hydrogen-terminated silicon (111) surface (one H per topmost atom) after uptake of 3.5 HCl per square nanometer, recoil ejection of H from the surface, H atom 0.20 Å below the topmost atom, with 1 H-Si bond to the surface, 4.468 eV recoil along the outward surface normal, 1.15 nm² cell, 0 K, single trajectory | r2SCAN molecular dynamics | kinetic energy of the H along the normal (at 1.88 fs) 3.81 eV | kinetic energy of the H along the normal (at 4.04 fs) 2.43 eV | kinetic energy of the H along the normal (at 6.77 fs) 1.19 eV | kinetic energy of the H along the normal (at 10.32 fs) 0.61 eV | kinetic energy of the H along the normal (at 16.21 fs) 0.30 eV